Calculated properties

According to r2SCAN with HSE06 band edges, a lithium-for-strontium substitution in strontium gallium oxide Sr3Ga2O6 (I4/mmm) (4e Wyckoff site, (x, y, z) = (0, 0, 0.18)) (remark: further charges may be stable) has an emission FWHM at 300 K for electron capture in charge state 0 of 0.58 eV. At the r2SCAN level, the silicon–lanthanum complex (Si_Zr–La_Zr) in monoclinic ZrO2 (P21/c) shows a binding energy of the complex ((La_Zr-Si_Zr)^{0} formed from La_Zr^{-1} + Si_Zr^{+1}, energy cost of separating the pair) of 1.21 eV and a binding energy of the complex ((La_Zr-Si_Zr)^{-1} formed from La_Zr^{-1} + Si_Zr^{0}, energy cost of separating the pair) of 0.77 eV. According to r2SCAN, a (100) slab of Mg2 O4 Si1 (Fd-3m) (terminated by half a layer of Mg2O4 over Si, Mg2O4 and Si, from the bulk band edges) has an electron affinity (EA) of 3.64 eV. According to r2SCAN, a (101) slab of strontium gallium phosphide Sr3Ga2P4 (C2/c) (terminated by Ga over P) has a mean in-plane tensile surface stress of 0.4 N/m. At the r2SCAN level, a (001) slab of intermetallic Fe7Sn8 (P2/m) (terminated by half a layer of Fe over Sn) shows a mean in-plane tensile surface stress of 0.6 N/m. At the r2SCAN with HSE06 band edges level, a native oxygen interstitial in Ca3 O1 Si1 (Imma) (at the chemical potential limit most favorable to the defect) (remark: further charges may be stable) shows a formation energy in the 0 charge state with the Fermi level at the valence band maximum of 1.92 eV. At the r2SCAN level, the (01-12) surface of Ba2Sr6Ca3 (R-3m) (ending in Ca over Sr) shows a workfunction of 2.60 eV. According to HSE06, the magnesium–magnesium complex (Mg_Si–Mg_Si) in 4H-SiC (remark: Mg_Si–Mg_Si can rearrange into a lower defect; shallow levels aren't counted) has a highest stable q of 1 e. According to r2SCAN+U, a (100) slab of spinel MnFe2O4 (terminated by half a layer of Mn over 2 O, from the bulk band edges) has an electron affinity (EA) of 3.99 eV. According to HSE06, a (10-11) slab of lanthanum iron aluminum oxide La2FeAlO6 (R-3) (terminated by O over half a layer of Al and LaO, from the bulk band edges) has a VBM depth below vacuum of 7.03 eV. At the r2SCAN level, the (001) surface of CaPtSi (Pnma) (ending in Ca over Pt) shows a workfunction of 2.12 eV. According to r2SCAN with HSE06 band edges, a vacancy on the zinc sublattice in Ge1 P4 Si1 Zn2 (I-4) (2c site (0, 0.5, 0.25), most favorable growth conditions for this defect) (remark: further charges may be stable) has a formation energy in the +2 charge state with the Fermi level at the valence band maximum of 1.83 eV, a formation energy in the +1 charge state with the Fermi level at the valence band maximum of 2.35 eV, a formation energy in the 0 charge state with the Fermi level at the valence band maximum of 3.35 eV and a formation energy in the -2 charge state with the Fermi level at the valence band maximum of 3.58 eV. According to r2SCAN, the (010) surface of GdTaO4 (P2/c) (ending in 2 O over Gd) has a Δz of surface O (positive away from the slab center) of 0.00 angstrom. According to DD-RSH-CAM, a vacancy on the oxygen sublattice in tantalum tungsten oxide Ta2W2O11 (R-3m) (Wyckoff site 18h, x = 0.16, y = 0.84, z = 0.08) (remark: further charges may be stable) has an E(+1/+2) - E_VBM of 3.63 eV, an E_CBM - E(+1/+2) of 2.22 eV, an E(0/+1) - E_VBM of 4.36 eV and an E_CBM - E(0/+1) of 1.49 eV. At the r2SCAN+rVV10 level, a (170) slab of intermetallic BaSrZn3 (Cmcm) (terminated by Zn over BaZn) shows a surface energy σ of 0.68 J/m². According to r2SCAN, the (10-10) surface of Fe3Co4Ge2 (P-3m1) (ending in FeCoGe over FeCo2) has a workfunction of 4.48 eV. At the HSE06 level, a (010) slab of silver zinc gallium telluride AgZnGaTe3 (Cm) (terminated by AgZnGaTe3 over AgZnGaTe3, from the bulk band edges) shows an electron affinity (EA) of 4.13 eV. At the r2SCAN level, the (20-1) surface of Mg5Rh (C2/m) (ending in half a plane of Mg over Mg and Mg) shows a workfunction of 3.35 eV. According to HSE06, He migration by the interstitial mechanism in GaSb (F-43m) (zinc-blende, charge 0) has an E_m (3D) of 0.55 eV. According to HSE06, a (010) slab of orthorhombic inverse perovskite Sr3SiO (terminated by half a layer of Sr over O, from the bulk band edges) has an electron affinity (EA) of 1.13 eV. According to r2SCAN, Ta on W's site next to a vacancy of S in 2H-WS2 (P63/mmc) has an E(d = 3.96 Å) − E(nearest pair) for q = -1 (lowest found) of 0.01 eV, an E(d = 4.6 Å) − E(nearest pair) for q = -1 (lowest found) of 0.06 eV and an E(d = 5.06 Å) − E(nearest pair) for q = -1 (lowest found) of 0.03 eV. At the r2SCAN+rVV10 with HSE06 band edges level, an oxygen-for-nitrogen substitution in C6H3N2SBr (P-1) (Wyckoff position 2i (0.31, 0.73, 0.94), chemical potentials set by the decomposition products) (remark: further charges may be stable) shows a formation energy ΔE_f with the Fermi level at the center of the bandgap of 1.32 eV. According to r2SCAN, the barium bismuth oxide Ba2Bi2O5 (P21/c) has a NN Bi–O separation of 2.06 angstrom and a NN Ba–O separation of 2.58 angstrom. At the r2SCAN level, a (110) slab of cobalt aluminum boride Co3Al2B2 (Cmmm) (terminated by half a layer of Co over Co and B) shows a workfunction of 4.78 eV.